Formula & Space group & Case & Theory & Remark & Result \\
\hline
AlTa₅C₆ & P3̄m1 & - & PET-OMat-S (machine-learned potential) & - & lowest zone-centre optic mode frequency (negative when imaginary) 60.04 1/cm \\
MgZnSe2 & R-3m & -2% uniaxial strain along [0001] & GGA-PBEsol & - & lowest zone-centre optic mode frequency (negative when imaginary) 74.66 1/cm \\
ZrAsBr & - & 2D form & GGA-PBEsol & - & lowest zone-centre optic mode frequency (negative when imaginary) 90.48 1/cm \\
CsTlFBr & P4mm & - & PET-MAD-S 1.6 (machine-learned potential) & - & lowest zone-centre optic mode frequency (negative when imaginary) 21.68 1/cm \\
ordered In₀.₅AlGa₀.₅S₃ & Cm & - & SevenNet-0 (machine-learned potential) & doubtful: it relaxed to a cell whose proportions differ from the given one's by over 8% & lowest zone-centre optic mode frequency (negative when imaginary) 28.62 1/cm \\
TaSe₂ & - & 2D form, -0.75% uniaxial strain along a shortest lattice vector & r²SCAN & - & lowest zone-centre optic mode frequency (negative when imaginary) 135.7 1/cm \\
LiMg₆GaO₈ & P4/mmm & -1% uniaxial strain along [110] & GGA-PBE & - & lowest zone-centre optic mode frequency (negative when imaginary) 143.7 1/cm; direction-averaged optical dielectric constant 3.424; mean long-wavelength refractive index 1.850 \\
YPbPS & P4/mmm & -4.5% biaxial strain in the (001) plane & GGA-PBE & - & lowest zone-centre optic mode frequency (negative when imaginary) 61.06 1/cm \\
YSc₂InN₄ & P1 & - & PET-OMat-S (machine-learned potential) & - & lowest zone-centre optic mode frequency (negative when imaginary) 121.7 1/cm \\
ReFePtNi & Pmmm & - & SevenNet-l3i5 (machine-learned potential) & not the ground state; doubtful: it relaxed to a cell whose proportions differ from the given one's by over 8% & lowest zone-centre optic mode frequency (negative when imaginary) -77.77 1/cm \\
CsKClI & R3m & - & GGA-PBE & - & lowest zone-centre optic mode frequency (negative when imaginary) 48.42 1/cm; direction-averaged optical dielectric constant 2.598; mean long-wavelength refractive index 1.612; refractive index difference ne − no 0.000 \\
Ru₃HgC & Pm3̄m & on the lattice of Fe3HgC & GGA-PBE & - & lowest zone-centre optic mode frequency (negative when imaginary) 88.80 1/cm \\
ordered In₀.₅Ga₀.₅P & P3m1 & +3% biaxial strain in the (0001) plane & PET-OMat-S+D3(BJ) (machine-learned potential) & - & lowest zone-centre optic mode frequency (negative when imaginary) 46.22 1/cm \\
VF₂ & P4₂/mnm & - & GGA-PBE & - & lowest zone-centre optic mode frequency (negative when imaginary) 66.13 1/cm \\
NbMoN₂ & P3̄m1 & - & PET-OMAD-S (machine-learned potential) & - & lowest zone-centre optic mode frequency (negative when imaginary) 176.1 1/cm \\
Pb₂SnSe₃ & P3̄m1 & at 2 GPa & MACE-MPA-0 (machine-learned potential) & - & lowest zone-centre optic mode frequency (negative when imaginary) 46.61 1/cm \\
SnS & P6₃mc & - & LDA & - & lowest zone-centre optic mode frequency (negative when imaginary) 45.15 1/cm \\
Ca6PAsCl6 & P4/mmm & - & GGA-PBEsol & - & lowest zone-centre optic mode frequency (negative when imaginary) 58.48 1/cm \\
ordered Sc₀.₅In₀.₅N & R3̄m & -1.5% uniaxial strain along [0001] & MACE-MPA-0 (machine-learned potential) & - & lowest zone-centre optic mode frequency (negative when imaginary) 99.76 1/cm \\
GaAlNP & P3m1 & +1.2% uniaxial strain along [11-20] & LDA & - & lowest zone-centre optic mode frequency (negative when imaginary) 111.0 1/cm \\
WMoTe4 & P-6m2 & at 3 GPa & r2SCAN+rVV10 & - & lowest zone-centre optic mode frequency (negative when imaginary) 31.38 1/cm \\
Cd₃BeS₂Se₂ & Cmm2 & - & r²SCAN & - & lowest zone-centre optic mode frequency (negative when imaginary) 49.87 1/cm; direction-averaged optical dielectric constant 5.888; mean long-wavelength refractive index 2.426 \\
TiNbAlC & P6̄m2 & +1% uniaxial strain along [0001] & PET-MAD-S 1.6 (machine-learned potential) & - & lowest zone-centre optic mode frequency (negative when imaginary) 91.26 1/cm \\
half-Heusler LuNiBi & - & - & SevenNet-l3i5 (machine-learned potential) & - & lowest zone-centre optic mode frequency (negative when imaginary) 111.3 1/cm \\
γ-P₃N₅ & - & at 2 GPa & GGA-PBEsol & - & lowest zone-centre optic mode frequency (negative when imaginary) 260.1 1/cm; direction-averaged optical dielectric constant 5.376; mean long-wavelength refractive index 2.319 \\
spinel TiS₂ & - & +2.25% biaxial strain in the (001) plane, other dimensions held & PET-OMAD-S+D3(BJ) (machine-learned potential) & - & lowest zone-centre optic mode frequency (negative when imaginary) 107.0 1/cm \\
LaZn₃Si₂ & P6/mmm & - & PET-OMAD-S (machine-learned potential) & - & lowest zone-centre optic mode frequency (negative when imaginary) 67.92 1/cm \\
InN & - & +1.5% biaxial strain in the (0001) plane, other dimensions held & GFN1-xTB (tight binding) & - & lowest zone-centre optic mode frequency (negative when imaginary) 68.36 1/cm \\
ordered Cd₀.₅Zn₀.₅Te & R3m & +2% biaxial strain in the (0001) plane, other dimensions held & PET-OMat-S (machine-learned potential) & - & lowest zone-centre optic mode frequency (negative when imaginary) 34.06 1/cm \\
ordered Cd₀.₅Hg₀.₅Se & P4̄m2 & - & PET-OMat-S (machine-learned potential) & - & lowest zone-centre optic mode frequency (negative when imaginary) 27.97 1/cm \\
Ge₂Sc₂STe₄ & Cm & - & SevenNet-l3i5 (machine-learned potential) & - & lowest zone-centre optic mode frequency (negative when imaginary) -143.2 1/cm \\
Ga₂SeTe₂ & - & 2D form, on the lattice of Sb2SeTe2 & GGA-PBE & - & lowest zone-centre optic mode frequency (negative when imaginary) -99.88 1/cm \\